[PBEsol ΔSCF on r2SCAN+rVV10 geometries] α-quartz SiO2(10-10) with 7.6 vicinal silanols per nm², Zr atom (bonded to 4 Cl, and to O of the surface) of intact adsorbed ZrCl4, adsorbed at a surface density of 0.76 × 10¹⁴ per cm² (remark: its lab check passed, but had no case like this; its calibration, in a metal, may not carry over; less sure for a transition metal in a compound): core-level Zr 3d5/2 binding energy (from the vacuum level of the adsorbate-free surface, calibrated to one measured line) = 187.99 eV
[HSE06 on r2SCAN geometries] Ge (Fd-3m, No. 227), He_i at the Lomer dislocation, Burgers vector 1/2⟨110⟩, line along ⟨110⟩, glide plane (001), core structure: 5/7 ring, one defect per 16.1 Å of line (remark: the same calculation in r2SCAN missed its lab check in Si; an electronic state is unsure; the crystal between the cell's cores is strongly sheared): binding energy to the dislocation (positive if they attract, charge 0) = 0.54 eV
[PBE0-D3(BJ)/SMD//B3LYP-D4] wet-etch step in which aqueous NH2O⁻ breaks the Si-Ge bond of the SiGe cluster model SiH3-GeH3, associative attack at 1 molar etchant, with 3 more water molecules included explicitly (remark: this method missed its lab check): Gibbs energy of the reactant complex relative to the separated reactants (25 °C) = 28.1 kJ/mol, Gibbs energy of the first transition state relative to the separated reactants (Si-O forms, 25 °C) = 33.5 kJ/mol, Gibbs energy of the first intermediate relative to the separated reactants (adduct, 25 °C) = 5.9 kJ/mol, Gibbs energy of the second intermediate relative to the separated reactants (with the bond broken and a new group on the center, 25 °C) = 18.1 kJ/mol, Gibbs energy of the third transition state relative to the separated reactants (H transfer, 25 °C) = 51.7 kJ/mol, Gibbs energy of the product complex relative to the separated reactants (25 °C) = -44.1 kJ/mol
[HSE06] monoclinic ZrO2, complex of an O interstitial and Hf on the Zr site (O_i–Hf_Zr), charge -1, spin 1/2, about C1 symmetry, nucleus: O with 1 O at 2.04 Å, 1 Hf at 2.08 Å and 2 Zr at 2.15 to 2.21 Å, 2.04 Å from the atom with the most spin (remark: this charge is never the stable one): isotropic ¹⁷O hyperfine coupling a = -54.7 MHz, axial ¹⁷O hyperfine coupling b (A∥ = a + 2b) = -64.1 MHz, quadrupole coupling eQVzz/h of ¹⁷O = -4.03 MHz, field-gradient asymmetry η = 0.35, net spin on the atom (in its Voronoi cell) = 0.380 electrons, net s spin on the atom (in its PAW sphere) = 0.009 electrons
[r2SCAN] chlorine incorporated in place of oxygen in an amorphous Ga-Zn-O network (Ga-to-Zn ratio of 1 to 2), on O site, pre-defect bond distances 1.92 Å to Ga and 1.96/1.99/2.09 Å to Zn (remark: a learned potential made the glass; not checked against measurements; one site in one model; includes a lasting rearrangement of the glass): Fermi level, counted upwards from the conduction band minimum, at which the ion takes two electrons and parts into a neutral O vacancy and a distant ion (charge +1) = 0.29 eV
[r2SCAN+rVV10] S at the coincidence interface of Cu(111) with two sheets of 2H-MoS2, substituting on the most open Cu site, one solute atom per 1.04 nm², matched at 19:12 surface cells, rotated by 6.6°, MoS2 strained by -0.2% and -0.2% (remark: not checked against measurements; an idealized interface, with no sites tried inside the MoS2): segregation energy from a substitutional site in bulk Cu (negative if bound) = -1.03 eV
[LC-ωPBE-D3(BJ)/SMD//B3LYP-D4] wet-etch step in which aqueous OH⁻ breaks the Si-N bond of the SiBN cluster model SiF3-NHBH2, associative attack at 1 molar etchant, with 3 more water molecules included explicitly (remark: this method missed its lab check): Gibbs energy of the reactant complex relative to the separated reactants (25 °C) = 34.3 kJ/mol, Gibbs energy of the first transition state relative to the separated reactants (Si-O forms and H transfer, 25 °C) = 43.3 kJ/mol, Gibbs energy of the intermediate relative to the separated reactants (adduct, 25 °C) = -70.8 kJ/mol, Gibbs energy of the second transition state relative to the separated reactants (Si-N breaks and 2 H transfers, 25 °C) = 22.8 kJ/mol, Gibbs energy of the product complex relative to the separated reactants (25 °C) = -117.4 kJ/mol
[harmonic transition-state theory on r2SCAN+rVV10//rev-vdW-DF2] OCFO(ads) → CFO(ads) + O(ads) on the Ir(100) surface (remark: the same calculation in rev-vdW-DF2 missed its lab check on barriers): log10 of the forward rate constant in s⁻¹ (200 °C) = 5.2, log10 of the forward rate constant in s⁻¹ (300 °C) = 6.4, log10 of the forward rate constant in s⁻¹ (400 °C) = 7.2, log10 of the backward rate constant in s⁻¹ (300 °C, per site at unit coverages) = 6.2
[rev-vdW-DF2] Co(iPr-amd)2 adsorbed on Co/Si-terminated CoSi(100) precovered with 20.5 Co per nm², 1.56 nm² cell, iPr-amd: N,N'-diisopropylacetamidinate (remark: this method missed its lab check on clean surfaces; close to its periodic image, so may depend on the cell's size): change in adsorption energy from the clean surface (positive if weaker) = -0.62 eV
[DD-PBE0 on r2SCAN geometries] extra Ag atom in organosilicate glass (SiCOH) with one methyl group to each Si, EF halfway between the valence and conduction band edges (remark: not checked against measurements; the glass is a bond-switching model): most stable charge state = 1 e
[r2SCAN] cubic Y2O3 (Ia-3), Si on Y's site, on the Y site with 6 O neighbours at a mean 2.28 Å, net spin 0 μB at charge +1 and 1 μB at charge 0 (remark: one charge is never the lowest (negative U); the host also self-traps holes; such values missed their lab check): emission width at 0 K (hole capture at charge 0) = 0.52 eV
[r2SCAN] amorphous In-Ga-Zn oxide (In:Ga:Zn = 1:2:1), Zn atom (bonded to 5 O; to 4 O without the defect; 2.99 Å from the defect) at an O vacancy (charge +2; the missing O was bonded to 2 In and 1 Ga; nearest metals Ga at 2.4 Å, In at 2.4 Å, In at 2.4 Å, Zn at 3.0 Å and In at 3.6 Å) (remark: not checked against measurements; a learned potential made the glass; without the cell's charged background, about 0.2 eV higher per unit of positive charge; with the core hole its sign may differ): initial-state Zn 1s binding-energy shift (relative to its element's mean in the defect-free film) = 0.02 eV, initial-state Zn 1s binding-energy shift (relative to the same atom without the defect) = 0.09 eV
[a mean-field microkinetic model on rev-vdW-DF2 (worse than guessing on published processes)] thermal ALD Ru from Ru(chd)(CO)3 with successive O3 and H2 exposures on Ru(10-15), doses: 10 Pa for 2 s then 100 Pa for 10 s then 100 Pa for 10 s, with 5 s purges, chd: 1,3-cyclohexadiene (remark: this model missed its lab check; every site acts as a step edge in the model; the precursor already loosens a ligand as it lands; the model has no sink for the precursor's carbon, so any that stays limits growth; no sign that the precursor is stable; saturation is unsure, as dense layers rebuild the surface; rests on which adsorbates are assumed to crowd each other; the precursor may go on decomposing, so the real window may end far lower; the film may be impure; by-products leave only because the model's crowding weakens their binding; near this end, the cycles swing, perhaps falsely, and their mean is taken): highest temperature of the ALD window (scanned from 50 to 400 °C) = 150 °C
[HSE06] an O vacancy with added H near the interface of amorphous Al2O3 on bixbyite In2O3(001), 0.0 Å into the amorphous Al2O3 from interface 2 (remark: one site in one model; the passivant doesn't stay bonded at the defect; its depth differs with its charge): net spin moment (charge state +1) = 0.00 μB, length of the H atom's shortest bond, to O (charge state +1) = 0.993 Å, intrinsic atomic orbital (IAO) charge of the H atom (charge state +1) = 0.38 e
[LDA on r2SCAN+rVV10 geometries] slab model of the orthorhombic Pca21 Hf0.5Zr0.5O2 (011) surface (free-standing, 8 cation layers), alternating hafnium and zirconium planes, polar along c, oxygen atoms added in peroxide form, 3 for every 37 Å² of each face (remark: not checked against measurements; includes the effect of the field from its faces' net charge): excess energy per surface area (mean of both faces, relative to the crystal and free O2 at 0 K) = 1.903 J/m², energy relative to the bulk monoclinic (P21/c) phase and free O2 at 0 K = 599.8 meV per cation
[r2SCAN] amorphous phase of In-Ga-Zn-O with 10:1:1 cation stoichiometry, O atom (bonded to 4 In at 2.08 to 2.28 Å), pristine structure from quench run 7 (remark: such values missed their lab check; a learned potential made the glass): quadrupole coupling C_Q of ¹⁷O = -1.37 MHz, field-gradient asymmetry η = 0.17
[r2SCAN on HSE06 geometries] C (Fd-3m), N on C's site next to a vacancy of C, charge 0, spin 1/2, about Cs symmetry, nucleus: C with 4 C at 1.53 to 1.55 Å, 2.42 Å from the atom with the most spin, mean of 2 alike, the higher in isotropic coupling's size of 2 such (remark: may be spin-contaminated): net spin on the atom (in its Voronoi cell) = 0.040 electrons
[HSE06 ΔSCF on r2SCAN+rVV10 geometries] hydroxylated (0001) slab of hexagonal La2O3 (OH coverage: 10.0 nm⁻²), Cl atom (in Cl3Ti; bonded to Ti) of the adsorbed product of the step O-H* + TiCl4 → O-TiCl3* + HCl, adsorbed at a surface density of 0.83 × 10¹⁴ per cm² (remark: its lab check passed, but had no case like this; one of several forms of this termination; the surface is metastable, as it has a lower form; the product may have lower forms; a little less sure, as it converged slowly): core-level Cl 2p3/2 binding energy (from the vacuum level of the adsorbate-free surface, calibrated to one measured line) = 201.65 eV
[r2SCAN] cubic Sc2O3 (Ia-3), Cd on Sc's site, on the 8a site with 6 O neighbours at a mean 2.12 Å (remark: this charge state isn't settled): distance from the Cd atom to its nearest neighbour, O (charge +1) = 2.20 Å, displacement of the Cd atom from the lattice site (charge +1) = 0.00 Å
[PBEsol] clean W(110) surface, band of the W-O stretch of O bonded to Mo and W (mixed with the Mo-O stretch of O bonded to Mo and W; one mode per cell) at the reacting site after the step MoOCl4 → MoOCl3* + Cl*, 1.1 nm² supercell (remark: not checked against measurements; the product may have lower forms): infrared intensity (per cell, field normal to the surface) = 6.3 km/mol
[B3LYP-D4/C-PCM] the aqueous oxidation of the Si-As bond of SiF3-AsH2 (a cluster model of arsenic-doped silicon) by peracetic acid, 3 further explicit waters, etchant at 1 mol/L, multistep oxidation (remark: this method missed its lab check): Gibbs energy rise at 25 °C (between the two points that set ωB97M-V's barrier) = 38.7 kJ/mol
[r2SCAN] NbOI2-type NbOClBr monolayer with Cl-bridged metal dimers (Cl and Br alternating on the bridges), in a form with the metals paired across the other halogen, from a polar start, on its own relaxed lattice (remark: not checked against measurements): energy relative to the polar form = 15.62 meV per 8-atom cell
[r2SCAN] O diffusion along the coincidence interface of Cu(111) with Si-terminated 3C-SiC(111), matched at 13:9 surface cells, rotated by 13.9°, SiC strained by -1.4% and -1.4% (remark: this method missed its lab check; an idealized interface): migration barrier of the interstitial O (along [-101]) = 2.01 eV, migration barrier of the interstitial O (along [1-21]) = 2.01 eV
[r2SCAN on r2SCAN+rVV10 geometries] Si0.5Ge0.5(100), with OH on each dimer's Si and H on its Ge, on alternate sides of the row, F atom (in F2N; bonded to N; accepting an H bond from O; one of 2 alike) of reacted NF3 (split into F2N (on Ge) and F (on Si)), coverage 0.82 per nm² (remark: one random arrangement of the alloy; other products may be lower): Bader charge of F (ground state) = -0.39 e, range of the initial-state F 1s shifts over the like atoms (highest less lowest) = 0.06 eV
[r2SCAN] amorphous phase of In-Ga-Zn-O with 2:1:2 cation stoichiometry, O atom (bonded to 1 In and 2 Zn; 3.79 Å from the defect) at an O vacancy with one H 3.5 Å away (charge -1; as H on metal; the missing O was bonded to 1 In, 1 Ga and 1 Zn; the metals nearest to the vacant site are Zn at 1.7 Å, In at 1.9 Å, In at 2.4 Å, Zn at 3.3 Å and In at 3.4 Å) (remark: such values missed their lab check; a learned potential made the glass; it may ionize in a larger cell; metals trap two of the electrons, and in HSE06 such forms are almost never as stable as charge +1): quadrupole coupling C_Q of ¹⁷O = 6.02 MHz, field-gradient asymmetry η = 0.34
[TASK] N vacancy with added OH near the interface of Si3N4 on the polar faces of GaN, Si3N4/GaN interface 1, gallium-polar (0001) orientation of the GaN, 1.4 Å into the GaN (remark: one site in one model; a metastable level in HSE06; the passivant doesn't stay bonded at the defect; includes a wider rearrangement of the stack; the same calculation in HSE06 missed its lab check): transition level above valence band of GaN (+2/+1) = 2.63 eV, transition level above valence band of GaN (+1/0) = 0.12 eV
[DD-PBE0 on HSE06 geometries] 4H-SiC, complex of P on the C site and Mg on the Si site (P_C–Mg_Si), 4H polytype, charge +1, spin 1, on the quasi-cubic site of C and the quasi-cubic site of Si, about Cs symmetry, nucleus: P with 3 Si at 2.14 to 2.16 Å and 1 Mg at 2.36 Å, part of the defect, 3.19 Å from the atom with the most spin (remark: the isotropic part lacks core polarization): isotropic ³¹P hyperfine coupling a = 113 MHz, axial ³¹P hyperfine coupling b (A∥ = a + 2b) = 24.9 MHz
[RPBE on r2SCAN geometries] (-111)-oriented hydroxylated monoclinic HfO2 with 2.3 terminal OH per nm² and 2.3 bridging OH per nm², recoil ejection of H from the surface, topmost H, bonded to 1 surface O atom, initial velocity along the outward normal, 1.31 nm² supercell, T = 0 K (remark: not checked against measurements): frozen-atom removal energy (to take neutral H far away with every atom frozen) = 4.86 eV
[HISS] an O vacancy near the interface of HfO2 on GaAs(110), 4.2 Å into the amorphous HfO2 from interface 1, the upper (110) face of GaAs against HfO2, at a site bonded to 4 Hf (remark: one site in one model; includes a wider rearrangement of the stack; the same calculation in HSE06 missed its lab check): effective correlation energy U (charge -1) = 0.48 eV
[LAK ΔSCF on r2SCAN geometries] amorphous phase of In-Ga-Zn-O with 5:1:6 cation stoichiometry, O atom (neighbours In at 2.12 Å (which has 5 O), In at 2.15 Å (6 O), In at 2.21 Å (3 O); 3.06 Å from the defect) at an O vacancy with one H 2.1 Å away (charge -1; as H on metal; the missing O was bonded to 2 In and 2 Zn; the metals nearest to the vacant site are In at 1.4 Å, Zn at 2.2 Å, Zn at 2.6 Å, Zn at 2.7 Å and In at 2.7 Å) (remark: not checked against measurements; a learned potential made the glass; the structure isn't a minimum in HSE06; it may ionize in a larger cell; metals trap two of the electrons, and in HSE06 such forms are almost never as stable as charge +1; without the cell's charged background, about 0.2 eV higher per unit of positive charge): core-level O 1s binding-energy shift (relative to its element's mean in the defect-free film) = -0.68 eV
[PBEsol on HSE06 geometries] zincblende BN, complex of a H interstitial defect and C on the B site (H_i–C_B), charge -1, spin 1/2, about Cs symmetry, nucleus: N with 3 B at 1.48 to 1.49 Å, 1.96 Å from the atom with the most spin (remark: this charge is never the stable one): isotropic ¹⁴N hyperfine coupling a = 67.2 MHz, axial ¹⁴N hyperfine coupling b (A∥ = a + 2b) = 12.8 MHz, quadrupole coupling eQVzz/h of ¹⁴N = -1.26 MHz, net spin on the atom (in its Voronoi cell) = 0.230 electrons
[harmonic transition-state theory on RPBE//rev-vdW-DF2] the reaction iPr-dad* → CH3CH(CH3)NCHCHNC(CH3)CH3* + H* on Ni/Si-terminated NiSi(010) (axes b < a < c), iPr-dad: 1,4-diisopropyl-1,4-diazabutadiene (remark: may include a sideways shift of the top layer, which this method favours): log10 of the forward rate constant in s⁻¹ (200 °C) = 4.0, log10 of the forward rate constant in s⁻¹ (300 °C) = 5.5, log10 of the forward rate constant in s⁻¹ (400 °C) = 6.6, log10 of the backward rate constant in s⁻¹ (300 °C, per site at unit coverages) = 7.6, log10 of the reaction probability per collision from the gas (300 °C) = -3.8